Simulation summary

bare Cu(111), N atom (in CH3N; bonded to C, and to 3 Cu of the surface) of the adsorbed product of the step NMe2* → NMe* + CH3* (earlier: NMe2 is adsorbed alone), coverage 1.14 per nm² / r2SCAN+rVV10 (remark: the product may have lower forms) / N–C bond length: 1.45 Å / length of the shortest bond from nitrogen to surface copper: 1.89 Å / largest N(adsorbate)–Cu(surface) bond distance: 1.90 Å / z − z(top heavy atom of the adsorbate-free surface): 1.2 Å
hydroxylated (0001) surface of wurtzite ZnO with 5.6 bridging OH groups per nm², N atom (in C3H10NOSn; bonded to 2 C and Sn, and to Zn of the surface) of the adsorbed product of the step O-SnMe(NMe2)2* + H2O → O-SnMe(NMe2)(OH)* + HNMe2 (earlier: SnMe(NMe2)3 binds at O-H and loses NMe2 as HNMe2), adsorbate coverage of 0.92 per nm² / r2SCAN+rVV10 (remark: the slab has an unscreened polarization field; the product may have lower forms) / N–C bond length: 1.46 Å / N–Sn bond length: 2.19 Å / adsorbate–substrate bond distance d(N–Zn): 2.06 Å / z − z(top heavy atom of the adsorbate-free surface): 0.8 Å